First-principles data

At the r²SCAN, initial state alone level, monoclinic La5Ir2O12 (C2/m) (element: O) shows a mean initial-state EB(O 1s) of 528.20 eV and an initial-state ΔEB of O 1s (max − min over sites) of 1.73 eV.